- Si4GeSn3 (Cmm2), +4.5% (001) biaxial strain: DFT-r2SCAN frequency of the lowest Γ-point optical mode (negative values denote imaginary frequencies) 66.40 cm⁻¹
- Pt5Pb (Cmmm): GAM volume 17.2 A^3/atom
- CdZn3Te4 (P-4m2), -0.8% (001) biaxial strain: DFT-r2SCAN frequency of the lowest Γ-point optical mode (negative values denote imaginary frequencies) 37.39 cm⁻¹, orientationally averaged electronic relative permittivity ε_r,∞ 7.795, static refractive index n(0) averaged over directions 2.792
- TaGe (P-6m2): r2SCAN+D3(BJ)-ATM average DOS within approximately ±0.2 eV of the Fermi level 0.403 states/eV per atom, Fermi-surface average of v_F 6.713 10⁵ m/s, ħω_p (directional average) 5.799 eV, ħω_p,ab 5.775 eV, c-axis unscreened plasma energy 5.847 eV, ρ_0λ averaged over transport directions 12.08 10⁻¹⁶ Ω m²